Calculations on electron-induced dipolar dissociation (DD) of an isolated Te(SiH<sub>3</sub>) molecule into [SiH<sub>3</sub>]⁺ and Te⁻ with ωB97M-V//ωB97X-D3(BJ) (remark: not checked against measurements) yield a reaction threshold energy from thermochemistry at 0 K of 8.75 eV.

Calculations on the gas-phase dissociative ionization e⁻ + IrF2 → IrF⁺ + F + 2 e⁻ with r2SCAN-D4//ωB97X-D3(BJ) (remark: not checked against measurements) yield a reaction threshold energy from thermochemistry at 0 K of 14.26 eV.

With r2SCAN-D4//ωB97X-D3(BJ), we obtain for the process e⁻ + Sn(SiCl<sub>3</sub>)Cl<sub>3</sub> → SnCl<sub>3</sub>⁻ + SiCl<sub>3</sub> (DEA, gas phase) (remark: not checked against measurements) a reaction threshold energy from thermochemistry at 0 K of -1.63 eV.

With CCSD(T)//ωB97X-D3(BJ), we obtain for the gas-phase dissociative ionization e⁻ + Si(vinyl)F2 → SiF2⁺ + C2H3 + 2 e⁻ (remark: not checked against measurements) a reaction threshold energy from thermochemistry at 0 K of 12.83 eV.

Calculations on the gas-phase dissociative electron attachment e⁻ + Mo(NtBu)(OH)2 → Mo(OH)2 + NtBu⁻ with r2SCAN-D4//ωB97X-D3(BJ) (remark: not checked against measurements; a ground state's spin is unsure) yield a reaction threshold energy from thermochemistry at 0 K of 4.36 eV.

With B2GP-PLYP-D3(BJ)//ωB97X-D3(BJ), we obtain for the gas-phase dissociative ionization e⁻ + SiCl2(OtBu) → SiCl(OtBu) + Cl⁺ + 2 e⁻ (remark: not checked against measurements) a reaction threshold energy from thermochemistry at 0 K of 15.62 eV.

Calculations on dissociative electron attachment to gas-phase Fe(PF<sub>3</sub>) giving PF<sub>3</sub>⁻ and Fe with B2GP-PLYP-D3(BJ)//ωB97X-D3(BJ) (remark: not checked against measurements; a ground state's spin is unsure) yield a reaction threshold energy from thermochemistry at 0 K of 0.43 eV.

Calculations on the electron-capture-induced dissociation of vapor-phase Mo(PH<sub>3</sub>) into PH<sub>3</sub> and Mo⁻ with PBE0-D3(BJ)//ωB97X-D3(BJ) (remark: not checked against measurements; a species has a lower, rearranged form) yield a reaction threshold energy from thermochemistry at 0 K of -0.12 eV.

Calculations on the gas-phase ion-pair formation e⁻ + VO2 → VO⁺ + O⁻ + e⁻ with r2SCAN-D4//ωB97X-D3(BJ) (remark: not checked against measurements) yield a reaction threshold energy from thermochemistry at 0 K of 11.92 eV.

Calculations on the gas-phase dissociative ionization e⁻ + Hf(iPr)(OMe)3 → Hf(OMe)3⁺ + iPr + 2 e⁻ with B2GP-PLYP-D3(BJ)//ωB97X-D3(BJ) (remark: not checked against measurements) yield a reaction threshold energy from thermochemistry at 0 K of 8.87 eV.

With r2SCAN-D4//ωB97X-D3(BJ), we obtain for the gas-phase dissociative electron attachment e⁻ + Te(iPr)Cl → TeCl + iPr⁻ (remark: not checked against measurements) a reaction threshold energy from thermochemistry at 0 K of 2.30 eV.

Calculations on the gas-phase dissociative electron attachment e⁻ + Ru(EtCp) → Ru⁻ + EtCp with PBE0-D3(BJ)//ωB97X-D3(BJ) (remark: not checked against measurements; an atom's spin-orbit lowering may be too small) yield a reaction threshold energy from thermochemistry at 0 K of 2.27 eV.

With B2GP-PLYP-D3(BJ)//ωB97X-D3(BJ), we obtain for the gas-phase ion-pair formation e⁻ + Ga(O2CH)2 → Ga(O2CH)⁺ + O2CH⁻ + e⁻ (remark: not checked against measurements) a reaction threshold energy from thermochemistry at 0 K of 8.19 eV.

With PBE0-D3(BJ)//ωB97X-D3(BJ), we obtain for Br-atom loss on electron ionization of gaseous GeHBr<sub>3</sub> (products: GeHBr<sub>2</sub>⁺ + Br + 2 e⁻) (remark: not checked against measurements) a reaction threshold energy from thermochemistry at 0 K of 11.22 eV.

Calculations on the gas-phase dissociative electron attachment e⁻ + Sb(iPr)Cl2 → SbCl2 + iPr⁻ with PBE0-D3(BJ)//ωB97X-D3(BJ) (remark: not checked against measurements) yield a reaction threshold energy from thermochemistry at 0 K of 2.61 eV.

With B2GP-PLYP-D3(BJ)//ωB97X-D3(BJ), we obtain for the gas-phase dissociative ionization e⁻ + SbOF3 → SbOF2 + F⁺ + 2 e⁻ (remark: not checked against measurements) a reaction threshold energy from thermochemistry at 0 K of 21.11 eV.